## Ti2RhNiSb2 (R3m)
DFT-PBEsol results
density of states within about 0.4 eV of the Fermi level: 0.937 states/eV per atom

## RuTa(100) slab (Cmmm), slab thickness = 12.2 Å
DFT-HSE06 results
density of states within about 0.2 eV of the Fermi level: 0.655 states/eV per atom

## Cu5Al2Si (I4/mmm), (100) surface, 5.6 Å film
DFT-r2SCAN results
density of states within about 0.2 eV of the Fermi level: 0.324 states/eV per atom

## Ir2RhPt (P4/mmm), neutral Pt-on-Ir antisite, 32-atom cell, from the pure elements
r²SCAN+SOC results
remark: doubtful: it includes the strain energy of another functional's geometry
defect formation energy: -0.11 eV

## AuAg (P-6m2), Cd substituting for Au, 5.56% Cd
DFT-r2SCAN results
mean distance from the doped site to its 12 nearest neighbours: 2.920 Å

## GaAgP2Se6 (C2)
HSE06+D3 results
density: 4.904 g/cm³
mean distance to the nearest neighbour: 2.300 Å
lattice constant a: 6.364 Å
lattice constant b: 11.03 Å
lattice constant c: 7.172 Å
β of the conventional cell: 106.4 °
measured: GaAgP2Se6 (β, trigonal): density 5.05 g/cm³ (calculated from lattice parameters, X-ray density)

## Al2CuAgTe4 (I-42m)
DFT (LDA) results
calculated band gap: 0.62 eV

## Sc5Co4Ga (P4/mmm), (110) surface, 8.8 Å film
DFT-HSE06 results
remark: doubtful
spin polarisation near the Fermi level: 2.33 %

## CoMo2Ti3 (P4/mmm)
MACE-MPA-0 (machine-learned potential) results
shear modulus (Hill average): 29.35 GPa
Young's modulus (Hill average): 82.60 GPa
elastic constant C11: 206.2 GPa
elastic constant C12: 116.1 GPa
elastic constant C13: 112.9 GPa
elastic constant C33: 243.7 GPa

## orthorhombic ZnGeN2 (Pna21), (010) surface, 16.0 Å film
vdW-DF-cx results
ionization potential: 5.92 eV

## CoTeMoO6 (P21212), sheet, 1-layer
rVV10 results
remark: not the ground state
cleavage energy: 0.57 J/m²

## SnCa2S2O2 (Pbam)
DFT-r2SCAN results
energy of formation: -1.97 eV per atom

## Sn2Ag2Ba (Fmmm)
DFT-r2SCAN results
lattice constant a: 6.845 Å
lattice constant b: 6.866 Å
lattice constant c: 11.50 Å
density: 7.254 g/cm³
mean distance to the nearest neighbour: 2.996 Å
mean distance from Sn to its 5 nearest neighbours: 2.830 Å
measured: Sn2Ag2Ba (ThCr2Si2 type, I4/mmm): density 7.47 g/cm³ (X-ray density, X-ray diffraction)

## Bi4Pt3La3 (I-43d)
rev-vdW-DF2 results
density of states within about 0.4 eV of the Fermi level: 0.809 states/eV per atom

## Rb4SSe (P4/mmm), (101) surface, 13.5 Å film
MS0 results
ionization potential: 3.03 eV

## cubic potassium copper fluoride, neutral point defect v_F, 40-atom host supercell, chemical potentials taken from the elemental phases
rMS-RPBEl results
remark: doubtful: it includes the strain energy of another functional's geometry
defect formation energy: 2.58 eV

## AlAu2Mn (P4/mmm), neutral point defect v_Mn, 32-atom host supercell, chemical potentials taken from the elemental phases
DFT-r2SCAN results
remark: not the ground state
defect formation energy: 0.71 eV

## MgCdS2 (Pmmn), (010) surface, 10.6 Å film
DFT-HSE06 results
ionization potential: 5.93 eV

## ZrSn4S2Se8 (P1), neutral Se vacancy (site 2 of 8), 30-atom cell, from the pure elements
HSE06+D3(BJ) results
remark: doubtful: it includes the strain energy of another functional's geometry
defect formation energy: 1.41 eV

## Ga2Rh2Y (Cmme), point defect In_Ga (4-fold site), 1 of 12 replaced
HSE03 results
density of states within about 0.4 eV of the Fermi level: 0.413 states/eV per atom

## Co2RhAg2Al5 (Amm2)
DFT (LDA) results
density of states within about 0.4 eV of the Fermi level: 0.361 states/eV per atom

## SnZnY (P63/mmc), point defect As_Sn, 1 of 12 replaced
DFT-PBEsol results
density of states within about 0.4 eV of the Fermi level: 0.242 states/eV per atom

## Y3SeS2 (P-3m1), neutral point defect v_Y (next to 6 S), 24-atom host supercell, chemical potentials taken from the elemental phases
MS-B86bl results
remark: doubtful: it includes the strain energy of another functional's geometry
defect formation energy: 0.81 eV

## Al4Ta2Sc (I4/mmm), point defect W_Sc, 1 of 4 replaced
r²SCAN-L results
density of states within about 0.4 eV of the Fermi level: 0.449 states/eV per atom